DFT results

When ScNiIn2 [Cmcm] is calculated with r²SCAN, the n(In 5p) per atom summed over filled states is 2.4 and the occupied In 5p band centre relative to E_F is -3.11 eV.
When La₂InGa [P4/mmm, #123] is calculated with r²SCAN, the B_0 is 53 GPa.
We ran r2SCAN+rVV10 on TlAgS₃ [Pnma, #62] and found that its calculated direct band gap with SOC is 1.26 eV.
We ran r2SCAN+rVV10 on C₆H₅N₂NaO₆ [C2, #5] and found that its nearest-neighbour O–H distance is 0.97 Å, its nearest-neighbour C–H distance is 1.08 Å, its nearest-neighbour O–N distance is 1.23 Å, its nearest-neighbour C–O distance is 1.27 Å, its closest C–C contact distance is 1.36 Å and its nearest-neighbour Na–O distance is 2.34 Å.
We ran r2SCAN+rVV10 on CsPbPdCl₆ [C2, #5] and found that its nearest-neighbour Pd–Cl distance is 2.32 Å, its nearest-neighbour Pb–Cl distance is 2.87 Å and its nearest-neighbour Cs–Cl distance is 3.37 Å.
When GaTeS₃ [P2₁/c, #14] is calculated with r2SCAN+rVV10, the avg. Bader charge (Ga) is 1.30 e, the avg. Bader charge (Te) is 0.96 e and the avg. Bader charge (S) is -0.75 e.
When Ca2La3Ge3 [P63/mcm] is calculated with r²SCAN, the formation enthalpy is -0.84 eV/atom.
When CoRuS2 [P-4m2] is calculated with r2SCAN+rVV10, the average QTAIM atomic volume of Co is 11.1 Å³, the average QTAIM atomic volume of Ru is 15.4 Å³ and the average QTAIM atomic volume of S is 20.4 Å³.
We ran r²SCAN on NiIr4Ga3 [I4/mmm] and found that its nearest-neighbour Ir–Ga distance is 2.58 Å and its nearest-neighbour Ni–Ir distance is 2.60 Å.
We ran r²SCAN on La3Ru3Zn8 [Immm] and found that its product of resistivity and electron mean free path along the least favourable axis is 29.4 ×10⁻¹⁶ Ω m².
When BaAlSi₅O₂N₇ [P1, #1] is calculated with r2SCAN shifted to the HSE06 gap, the lowest photon energy with direct absorption coefficient α_dir ≥ 1 μm⁻¹ is 5.87 eV, the calculated onset–gap separation (E_onset − E_gap) is 0.61 eV, the lowest photon energy with direct absorption coefficient α_dir ≥ 10 μm⁻¹ is 6.13 eV, the linear absorption coefficient (direct transitions, 589 nm) is 0.00 per μm and the η_max of an ideal 0.5 μm thick solar cell (direct transitions only) is 0.0 %.
We ran r2SCAN+U on AcAl2CrO6 [C2/c] and found that its electron effective mass m_e* at 4° from a is 2.2 m_e, its m_e* along b is 2.6 m_e and its effective electron mass at 4° to the ab-plane normal is 5.6 m_e.
When (NH₄)₂B₁₂H₁₂ [Fm3̄, #202] is calculated with r2SCAN+rVV10, the dE_g/dP is 121 meV/GPa, the calculated dE_g/d ln V is -1.80 eV, the calculated volume deformation potential of the minimum direct band gap is -2.67 eV and the bulk modulus of elasticity is 14.9 GPa.
When Ba4PtTi3O12 [P3m1] is calculated with r²SCAN, the hole eff. mass (ab plane) is 5.1 m_e.
When MnAuAl [P4/mmm, #123] is calculated with r²SCAN, the DOS at E_F with SOC is 0.32 per eV per atom.
When LiNbAs2O7 [P1] is calculated with HSE, the calculated E_g is 4.29 eV.
When Pd₃Cu₂Zn [P4/mmm, #123] is calculated with r²SCAN, the imaginary part of the interband dielectric function at 0.5 eV is 11, the imaginary part of the interband dielectric function at 0.75 eV is 18, the imaginary part of the interband dielectric function at 1 eV is 30, the imaginary part of the interband dielectric function at 1.25 eV is 35, the imaginary part of the interband dielectric function at 1.5 eV is 29 and the imaginary part of the interband dielectric function at 2 eV is 18.
When BaIn2Al2 [I4/mmm] is calculated with r²SCAN, the C_abs/V of a small sphere in water (400–700 nm) is 10 μm²/μm³ and the C_abs/V of a small sphere in water (700–1350 nm) is 4.5 μm²/μm³.
We ran r²SCAN on MgAg5Ga [P4/mmm] and found that its unscreened plasma frequency is 7.73 eV, its root-mean-square Fermi velocity is 11.8 ×10⁵ m/s, its ρλ is 10.2 ×10⁻¹⁶ Ω m², its minimum plasma frequency is 7.49 eV, its max. plasma freq. is 7.84 eV and its resistivity × MFP along the best axis is 9.82 ×10⁻¹⁶ Ω m².
When SrPd4Sn2 [P42/mnm] is calculated with r²SCAN, the real part of the dielectric function at 633 nm is -8.0 and the ε_2 at 633 nm is 13.
When C₁₁H₁₅N₃O₇ [P1̄, #2] is calculated with HSE, the calculated minimum direct band gap is 3.18 eV and the calculated E_g^SOC is 3.12 eV.
We ran r²SCAN on SrRh3Sn2 [P6/mmm] and found that its 4d-projected local density of states at the Fermi level per eV per strontium atom is 0.12, its 4d-projected local density of states at the Fermi level per eV per rhodium atom is 0.43, its 5s-projected local density of states at the Fermi level per eV per tin atom is 0.018 and its 5p-projected local density of states at the Fermi level per eV per tin atom is 0.23.
When K₂Mg(SO₄)₂·2H₂O [P1̄, #2] is calculated with r²SCAN, the size of the Mg NMR quadrupolar coupling C_Q is 6.31 MHz, the highest-frequency Mg NQR line is 1.74 MHz, the electric field gradient (EFG) V_zz at sulfur nuclei is -1.70 ×10²¹ V/m², the η of the EFG at S is 0.01, the size of the S NMR quadrupolar coupling C_Q is 2.86 MHz and the highest-frequency S NQR line is 1.43 MHz.
We ran r²SCAN on Y3Rh2PtZn3 [P-62m] and found that its real part of the dielectric function at 633 nm is -2.5 and its ε_2 at 633 nm is 18.
We ran r²SCAN on Ti₆Sn₂N [Fm3̄m, #225] and found that its imaginary part of the interband dielectric function at 3 eV is 10 and its imaginary part of the interband dielectric function at 5 eV is 9.8.
We ran r2SCAN shifted to the HSE06 gap on Li₂Sc₂HfS₆ [C2/m, #12] and found that its n(589 nm, E ⊥ ab) is 2.50, its refractive index for 589 nm light polarised parallel to the a-axis is 2.79 and its index of refraction for b-polarized light (589 nm) is 2.80.
We ran r²SCAN on K₃LaNd₂O₆ [C2/m, #12] and found that its hole effective mass along the b axis is 2.4 m_e, its m* of holes at 22° from the normal to (001) is 2.6 m_e and its hole effective mass along [101̄] is 8.1 m_e.
We ran r²SCAN on RhSn₂ [I4/mcm, #140] and found that its elastic tensor component C11 is 224 GPa, its elastic tensor component C12 is 77.0 GPa, its elastic tensor component C13 is 75.0 GPa, its elastic tensor component C33 is 204 GPa, its elastic tensor component C44 is 39.5 GPa and its elastic tensor component C66 is 63.1 GPa.
We ran r²SCAN on HfZrO₄ [P4̄m2, #115] and found that its average QTAIM atomic volume of Hf is 9.8 Å³, its average QTAIM atomic volume of Zr is 9.8 Å³ and its average QTAIM atomic volume of O is 11.9 Å³.
When CuAsCl [R3̄m, #166] is calculated with r2SCAN+rVV10, the conduction-band density-of-states effective mass is 0.30 m_e, the effective conduction band density of states (300 K) is 4e+18 per cm³, the energy of the next conduction band above the lowest one is 1.54 eV, the hole mass is 1.0 m_e, the hole density-of-states effective mass is 1.7 m_e and the valence-band effective DOS at room temperature is 5.4e+19 per cm³.
When La₂Ni₃GaSi₄ [P4̄m2, #115] is calculated with r²SCAN, the size of the Ga NMR quadrupolar coupling C_Q is 20.4 MHz and the highest-frequency Ga NQR line is 10.2 MHz.
We ran r²SCAN on ScNi2Ge3 [I4/mmm] and found that its average interband ε₂ between 800 and 2500 nm is 30.